First-principles data

crystal	symmetry	system	functional	remark	result
bare buckled-dimer Si(100), p(2×2) cell, following bromine adsorption to 5.1 × 10¹⁴ cm⁻²	-	removal of one surface atom as SiBr4(g), 1.18 nm² slab cell	HSE06//r2SCAN+rVV10	not checked against measurements; an upper bound	minimum removal energy over the sites sampled, any ligands coming from the surface 5.78 eV
bare (0001)-oriented β-Si₃N₄ surface	-	C atom (bonded to H, 2 C and Ru, and to Si of the surface) of intact adsorbed RuCp2, 0.67 nm⁻² coverage	r2SCAN ΔSCF on r2SCAN+rVV10 geometries	not checked against measurements; the surface is metastable, as it has a lower form; partly dissociated, with a bond stretched by over 18%	core-level C 1s binding-energy shift (relative to C bonded to H, 2 C and Ru in gaseous RuCp2) 0.79 eV; initial-state part of the C 1s shift (relative to C bonded to H, 2 C and Ru in gaseous RuCp2) 2.19 eV; final-state (screening) part of the C 1s shift (relative to C bonded to H, 2 C and Ru in gaseous RuCp2) -1.40 eV
m-ZrO₂(1̄11) fluorinated to 18.0 F per nm²	-	reaction Zr* + 4 F* + 4 Hhfac(g) → Zr vacancy + Zr(hfac)4(g) + 4 HF(g) at a top Zr atom (originally bonded to already come out onto the surface, 6.4 Å from its site, and has 6 F), restructured surface, 1.33 nm² supercell	RPBE//r2SCAN+rVV10	r2SCAN+rVV10 missed its lab check on which materials etch; the surface has many rebuilt forms, and lower ones may exist; the surface is metastable, as it has a lower form	net reaction energy per atom removed 2.30 eV
pseudomorphic Pd overlayer on clean TaC(100)	-	-	RPBE	the same calculation in r2SCAN+rVV10 missed its lab check on wetting; this method wrongly makes the bulk metal magnetic	per-atom energy of deposited monolayer 1 relative to the unstrained bulk metal (negative if the film wets the substrate) 0.09 eV; per-atom energy of added monolayer 2 with the unstrained bulk metal as zero 0.02 eV; per-atom energy of added monolayer 3 with the unstrained bulk metal as zero 0.10 eV; areal energy cost of depositing the first monolayer from the bulk metal (negative if favorable) 0.14 J/m2
(112̄0)-oriented hexagonal Si2 Ta1 surface	P6₄22	outer planes as cut: Si2/Ta2Si2/TaSi2/Si2 at depths of 0.0/0.1/1.3/2.4 Å	optB88-vdW//rev-vdW-DF2	not checked against measurements	surface energy per unit area 2.1 J/m2
Lu- and Ta-codoped o-ZrO₂ (Pca2₁), Lu at 3.12% and Ta at 3.12% of the cation sublattice	-	no applied stress, one SQS realization with cell contents Zr₃₀LuTaO₆₄	r2SCAN	not checked against measurements	VRH bulk modulus 202 GPa; VRH shear modulus 106 GPa
single Al_Si defect 2.7 Å beneath the Si-terminated IrSi(011) surface	-	indexed with b < a < c	BEEF-vdW on rescaled rev-vdW-DF2 geometries	the same calculation in rev-vdW-DF2 missed its lab check on pure metals	ΔE_sub (Al from Al(s), Si to Si(s)) 0.02 eV; segregation energy E_seg with respect to the same type of site at a depth of 4.5 Å (negative if this site is favoured) -0.25 eV
adsorbed Mo(HI)N on β-phase Mo₂N(001) with a mixed Mo–N termination	-	-	optB88-vdW//rev-vdW-DF2	the same calculation in rev-vdW-DF2 missed its lab check	energy of formation from Mo(s), HI(g), NH₃(g) and H₂(g) 0.16 eV
β-Ga₂O₃	-	Ga-site Ti, defect with net charge +1 on a six-coordinate (octahedral) Ga site	HSE06	-	smallest eigenvalue of the on-site force-constant matrix of Ti 19.4 eV/Å²; on-site force constant of Ti along the intermediate principal axis 22.3 eV/Å²; Ti self-force constant along the stiffest principal axis 26.1 eV/Å²
bare Ru(0001)	-	ordered monolayer of the thiol C10H5F17S (R-SH → RS* + ½ H2, R = 1H,1H,2H,2H-perfluorodecyl), 3.17 molecules per nm², 2 per cell	rev-vdW-DF2	this kind of calculation missed its lab check; such tilts were far too large	average tail tilt angle from the surface normal 39 deg
a-SiO₂ slab with 4.1 surface OH per nm²	-	reaction [C2H2N3]* + MoO2Cl2 → Cl* + [C2H2N3]MoO2Cl at a full inhibitor layer of 1,2,4-triazole (bound by triazole + OH* → C2H2N3* + H2O; 3.4 per nm²), less one molecule per cell,, in-plane cell area 1.45 nm², pressure of the gas 10 Pa	transition-state theory on r2SCAN+rVV10	not checked against measurements; one patch of a glass that a learned potential made; the slab has a lower form; with estimated vibrations	log10(r_net / s⁻¹) per site at 250 °C, competing reactions neglected -1.9; log10(r_net / s⁻¹) per site at 400 °C, competing reactions neglected -1.6; log10(r_net / s⁻¹) per site at 550 °C, competing reactions neglected -1.4
amorphous-phase In₂O₃	-	O atom (bonded to 3 In; 3.24 Å from the defect) at an O vacancy holding two H (charge 0; as two H on metals; the missing O was bonded to 4 In; nearest metals In at 2.0 Å, In at 2.1 Å, In at 2.9 Å, In at 3.2 Å and In at 3.6 Å)	LAK on r2SCAN geometries	such values missed their lab check; a learned potential made the glass; the structure isn't a minimum in HSE06	nuclear quadrupole coupling constant C_Q of ¹⁷O 5.27 MHz
bare TiN(100)	-	bis(ethylcyclopentadienyl)ruthenium adsorbed on a full inhibitor layer of pyrrole (bound by pyrrole → C4H4N* + ½ H2; 3.9 per nm²), 1.78 nm² cell, gas at 10 Pa	transition-state theory on optB88-vdW//r2SCAN+rVV10	not checked against measurements; the inhibitors move aside, over an unknown barrier; with estimated vibrations	log10 θ_eq of the intact molecule at 250 °C, neglecting reactions -7.8
amorphous-phase InGaZnO₄	-	In atom (neighbours O at 2.08, 2.17, 2.35 and 2.48 Å; nearest metal Ga at 2.97 Å; 1.99 Å from the defect) with the most spin in its sphere at an O vacancy holding one H (charge 0; as H on metal; the missing O was bonded to 1 In, 1 Ga and 1 Zn; nearest metals Ga at 1.8 Å, In at 2.0 Å, Zn at 2.5 Å, Zn at 2.8 Å and Ga at 3.6 Å)	r2SCAN	not checked against measurements; a learned potential made the glass; it may ionize in a larger cell; this method's Ga and In couplings were 30 to 70% too small in two measured radicals; the isotropic part lacks core polarization; this form is never the stable one in HSE06	isotropic hyperfine constant A_iso of ¹¹⁵In 5699 MHz; A_min(¹¹⁵In) (hyperfine principal value of smallest magnitude) 5624 MHz; principal ¹¹⁵In hyperfine coupling constant of intermediate magnitude 5626 MHz; ¹¹⁵In A-tensor principal value (largest by absolute value) 5848 MHz
gaseous AuBr⁺	-	cation of: gold monobromide	ωB97M-V//ωB97X-D3(BJ)	-	GS spin multiplicity 2
reaction Ti(N(CH3)2)2Cl* + AlH3Cl* → TiH(N(CH3)2)2Cl* + AlH2Cl* on Al-terminated γ-TiAl(110)	-	-	r2SCAN+rVV10//rev-vdW-DF2	the same calculation in rev-vdW-DF2 missed its lab check; a bond is so stretched that an adsorbate may be little more than its pieces; the slab's lower magnetic state isn't used	energy barrier measured from the isolated adsorbed reactants 0.36 eV
an isolated pair of neutral P and Pb atoms	-	lowest electronic state found, classical scattering by the repulsive part of the potential, Pb striking P at rest, by laboratory energy	scalar-relativistic r2SCAN	not checked against measurements	nuclear stopping power per unit atomic number density at 769 eV 758 eV Å²; nuclear stopping power per unit atomic number density at 2307 eV 1400 eV Å²; nuclear stopping power per unit atomic number density at 7690 eV 2510 eV Å²; nuclear stopping power per unit atomic number density at 23069 eV 3790 eV Å²
bare Co(0001)	-	surface Co atom (bonded to 9 Co, and to F of the adsorbate; level with the adsorbate-free surface's top heavy atom; one of 6 alike) beside reacted NF3 (split into N (on Co) and 3 × F (on Co)), coverage 1.19 per nm²	r2SCAN on r2SCAN+rVV10 geometries	other products may be lower	atoms-in-molecules (AIM) charge on Co in the ground state 0.20 e; Q_Bader of Co (final state, incl. core-hole charge) 0.06 e; Co atomic spin moment (ground state) 1.96 μB; Co local spin moment in the core-ionized state 0.61 μB; initial-state ΔBE(Co 2p3/2) range across like atoms (max − min) 0.05 eV
bare Mo(110)	-	N atom (bonded to N, and to 3 Mo of the surface; one of 2 alike) of intact adsorbed N2, coverage 0.89 per nm²	r2SCAN on r2SCAN+rVV10 geometries	-	atoms-in-molecules (AIM) charge on N in the ground state -0.74 e; Q_Bader of N (final state, incl. core-hole charge) -0.87 e; Bader electrons gained by the adsorbate upon core-hole creation (overestimates the charge transfer) 0.94
bare Rh(111)	-	Cl atom (bonded to Si, and to Rh of the surface; one of 4 alike) of intact adsorbed Si2Cl6, coverage 1.01 per nm²	PBEsol ΔSCF on r2SCAN+rVV10 geometries	not checked against measurements; at best metastable, as a reacted form is lower	Cl 2p3/2 core-electron binding energy shift (ΔCEBE) relative to Cl bound to Si in an isolated Si₂Cl₆ molecule once the adsorbate-free substrate's work function is added -1.11 eV
gas-phase reaction Hf(CH2tBu)(NMe2)3 → Hf(NMe2)3 + CH2tBu	-	-	r2SCAN-D4//PBE0-D3(BJ)	not checked against measurements	bond-breaking enthalpy at 298 K 291.0 kJ mol⁻¹
(0001) surface of graphite	-	one impact of a neutral 48 eV Ar atom, incidence: normal, aim offset: 0.1 Å from center of widest top-layer gap, impact parameters: 1.32 Å (C, top) and 1.36 Å (C, top), slab: 0 K, depth origin: highest host atom (negative = above)	r2SCAN molecular dynamics	one trajectory, not a mean	instantaneous slab kinetic energy (t = 0.9 fs) 0.00 eV; instantaneous slab kinetic energy (t = 5.1 fs) 0.00 eV; instantaneous slab kinetic energy (t = 9.5 fs) 0.05 eV; instantaneous slab kinetic energy (t = 14.2 fs) 1.40 eV; instantaneous slab kinetic energy (t = 16.4 fs) 3.70 eV; instantaneous slab kinetic energy (t = 22.6 fs) 13.53 eV
NiAl(110) substrate (structure type CsCl) with a thin liquid-quenched Ru film on top	-	34×10¹⁴ atoms/cm² in the layer, 2-sample average, 93 Å² lateral cell	r2SCAN	not checked against measurements; a learned potential made the layer; so thin a layer can crystallize, which makes the result depend on the cell; the samples are probably one ordered structure	share of surface-reflected electrons that conserve k∥ 1; electron band-switching probability on reflection 0.06
zinc-blende InAs	-	Li interstitial defect	HSE06	a lower state may be missing; this method missed its lab check	most positive stable charge state 1 e; lowest stable charge state q 0.00 e
Y-doped zinc-blende AlN (8.33% of cations replaced)	-	no applied stress, one SQS realization with cell contents Al₄₄Y₄N₄₈	LDA	not checked against measurements	energy difference from the wurtzite phase, E − E_wurtzite 63.3 meV per formula unit
PtSi	Pnma	free-standing 0.72 nm thick (010) film, 4 atomic layers, 300 K, current along [100]	PBEsol + non-self-consistent spin-orbit coupling on rescaled r2SCAN geometries	not checked against measurements	ballistic electrical conductance per unit transverse length 4.35 G₀/nm; ballistic conductance per unit area 0.468 ×10¹⁵ S/m²; ratio of ballistic conductance per cross-sectional area to that of the bulk 1.04; σ/σ_bulk (same constant τ) 0.572
MFM capacitor at 0 V (ferroelectric: tetragonal P4mm PbZr₀.₅Ti₀.₅O₃ (001), both electrodes: Ag (001))	-	17 cation planes thick, ending in PbO, ordered alloy, fcc Ag strained to fit the film, single domain, planes counted from the interface that the polarization points away from	r2SCAN+rVV10	not checked against measurements; an interface reacted	N(E_F) in cation plane 1 0.022 per eV per cation; N(E_F) in cation plane 2 0.0048 per eV per cation; N(E_F) in cation plane 3 0.00039 per eV per cation; N(E_F) in cation plane 4 0.00018 per eV per cation; N(E_F) in cation plane 5 1.8e-05 per eV per cation; N(E_F) in cation plane 6 9e-06 per eV per cation
HCN adsorbed on CH-precovered Ir(111) with 5.8 CH per nm²	-	slab cell with a surface area of 1.03 nm²	optB88-vdW//rev-vdW-DF2	the same calculation in rev-vdW-DF2 missed its lab check on clean surfaces	adsorption energy (negative values indicate binding) -0.90 eV; change in E_ads with respect to the pristine surface (positive = less strongly bound) 0.38 eV
a-HfO₂ slab with 6.7 surface OH per nm²	-	reaction MoO2Cl2 → MoO2Cl* + Cl*, in-plane cell area 1.19 nm², pressure of the gas 10 Pa	transition-state theory on optB88-vdW//r2SCAN+rVV10	r2SCAN+rVV10 missed its lab check on sticking probabilities; a higher saddle may lie on the way; one patch of a glass that a learned potential made; other bonds change too; the saddle may be that of another motion	log10[k(250 °C)/s⁻¹] for the adsorbed precursor state reacting 11.8
reaction Cu(Me-amd)* → Cu* + Me-amd* on Cu(111)	-	Me-amd: N,N'-dimethylacetamidinate	r2SCAN+rVV10//rev-vdW-DF2	the same calculation in rev-vdW-DF2 missed its lab check; the saddle has no imaginary mode on a rigid slab	forward activation barrier from the adsorbed reactant 0.20 eV; transition-state energy referenced to the vapor-phase reactant -3.41 eV
thermal atomic layer deposition of Ni₂Si by sequential exposure to NiCl₂, SiHCl₃ and H₂ on the Ni-terminated (100) surface of δ-Ni₂Si (lattice parameters b < a < c)	-	doses: 10 Pa for 2 s then 100 Pa for 10 s then 100 Pa for 10 s, with 5 s purges	a mean-field microkinetic model on r2SCAN+rVV10//rev-vdW-DF2 (worse than guessing on published processes)	this model missed its lab check; growth from the precursor alone may be false; saturation is unsure, as dense layers rebuild the surface; unlimited, CVD-like growth from an endless supply of gas, off the film's composition, with solid NiCl2 favoured; the amount may depend on the film's assumed reach	net areal density of Ni atoms added per cycle at 300 °C 42 atoms/nm²; net areal density of Si atoms added per cycle at 300 °C 48 atoms/nm²
a-In–Ga–Zn–O with cation ratio In:Ga:Zn = 1:1:4	-	Zn atom (bonded to 5 O; 3.72 Å from the defect) at an O vacancy holding two H (charge 0; as two H on metals; the missing O was bonded to 2 Ga and 1 Zn; nearest metals Zn at 1.9 Å, Ga at 1.9 Å, Ga at 2.1 Å, Ga at 3.0 Å and Ga at 3.1 Å)	r2SCAN	not checked against measurements; a learned potential made the glass; includes a lasting rearrangement of the glass; with the core hole its sign may differ	initial-state ΔBE(Zn 1s) vs. the Zn mean in the defect-free film -0.15 eV; initial-state Zn 1s core-level binding energy shift relative to the same atom in the defect-free structure -0.02 eV